First-principles data

MnZnSiO₅ (#2), rhenium atom occupying a manganese lattice site (ReMn) (site 1 of 2), 1/4 substitution; DFT (r2SCAN) (remark: not the ground state); net magnetic moment of the simulation cell (spin only) 12 μB; largest atomic spin magnetic moment 3.287 μB
In₂B₂As₃Sb(010) slab (#8), d_slab = 5.6 Å; optB88-vdW; electronic DOS in a window of about ±0.2 eV centered on the Fermi energy 0.216 states/eV per atom